- AlCTiW (P6̄m2), ordered, space group P6̄m2, 0% unlike pairs: r2SCAN meta-GGA (remark: doubtful: it includes the strain energy of another functional's geometry) heat of formation -0.4 eV/atom
- AgAuClI (Pmm2): DFT (PBE) calculated E_g^dir 0.171 eV
- GeMgO₄Zn (I2₁2₁2₁), +1.2% [010] uniaxial strain: DFT (PBE) lattice constant a 6.758 Å, unit cell dimension b 7.225 Å, cell parameter along the c axis 7.228 Å, ρ 4.259 g/cm3, mean nearest-neighbour distance 1.841 Å, shortest Mg–neighbor distance in the first coordination shell 1.982 Å
- ordered In₀.₅Sc₀.₅N (P3m1), -2% [11̄00] uniaxial strain: PBE0 calculated E_g^dir 3.141 eV
- tetradymite-type Sb₂SeTe₂, +3.6% strain along the [0001] axis, no transverse cell relaxation: PET-MAD-S 1.6+D3(BJ) (machine-learned potential) softest optical mode frequency at q = 0 (negative if unstable) 42.29 cm⁻¹
- Hf3Nb3C4 (P3m1), at 12 GPa: r2SCAN meta-GGA density of states within about 0.2 eV of the Fermi energy 0.521 states/eV per atom
- Sc2AlN3 (Immm): MACE-MPA-0 (machine-learned potential) softest optical mode frequency at q = 0 (negative if unstable) 108.4 cm⁻¹
- ordered Si₀.₅Sn₀.₅ (Pm3̄m): r2SCAN meta-GGA heat of formation 0.7 eV/atom
- Ga₃NPSb (Cm): MACE-MPA-0 (machine-learned potential) K_0 59 GPa
- Cl₆Rb₂W (Fm3̄m), at the lattice parameters of Rb₂WBr₆: DFT (PBE) mean nearest-neighbour distance 2.708 Å, average Cl-site bond length (first coordination sphere) 2.394 Å
- O₁₀Sn₃Ti₂ (P4̄2₁m): DFT (PBE) V/N 12 Å^3/atom
- Al₂C₂Ca (P2/m): DFT-LDA density of states within about 0.2 eV of the Fermi energy 0.270 states/eV per atom
- BaO₆SrTi₂ (Amm2), +3% equibiaxial strain in (001), other strain components zero: DFT (PBEsol) (remark: without LO-TO splitting) highest Γ-point phonon frequency 626 cm⁻¹
- BiKO₆Ru₂ (Imm2), -1.5% [001] uniaxial strain: r2SCAN meta-GGA density of states within about 0.2 eV of the Fermi energy 0.281 states/eV per atom, spin polarisation in the vicinity of the Fermi level -99.18 %, maximum local spin moment 1.398 Bohr magnetons, strain energy E_s 1.485 meV atom⁻¹, longitudinal stress in uniaxial tension (+) or compression (−) -2.488 GPa
- Cu4BN2Cl (P4/mmm): MACE-MPA-0 (machine-learned potential) VRH shear modulus G 17.49 GPa, Hill-averaged Young's modulus 48.60 GPa, C11 133.0 GPa, C12 65.14 GPa, C13 44.22 GPa, C33 100.4 GPa
- Cu₂GaInO₄ (P3̄m1), under biaxial strain of -2.4% in the (0001) plane: DFT (PBE) (remark: without LO-TO splitting) highest Γ-point phonon frequency 699 cm⁻¹
- Al₆AsP₅ (Pmm2), at the lattice parameters of Ga₆P₅As: DFT (PBE) calculated VBM–CBM gap 1.4 eV
- KLaTi2O6 (P4/mmm), +2.4% biaxial strain in the (001) plane, other dimensions held: HSE06 hybrid DFT calculated E_g^dir 3.420 eV
- CoFeO₂ (P4/mmm), under biaxial strain of +1.5% in the (001) plane: PET-OMat-S (machine-learned potential) (remark: not the ground state) V/N 10 Å^3/atom
- AlB₂N₄Sc (P3m1): DFT-LDA (remark: doubtful: it includes the strain energy of another functional's geometry) heat of formation -0.9 eV/atom
- Bi₂CaMn (P4/nmm), under biaxial strain of -1% in the (110) plane: DFT (PBE) magnetic moment per atom 0.0 Bohr magnetons per atom
- O₆RuSr₂Zr (I4/m): DFT (PBE) density of states within about 0.2 eV of the Fermi energy 0.273 states/eV per atom, spin polarisation in the vicinity of the Fermi level -99.19 %, maximum local spin moment 1.094 Bohr magnetons
- PbFCl-type CaClF: DFT (PBE) conduction-band effective mass 0.71 m0
- FeMnNi₃Pt₃ (P4̄m2), at the lattice parameters of MnFeCo₃Ni₃: DFT (PBEsol) maximum local spin moment 2.737 Bohr magnetons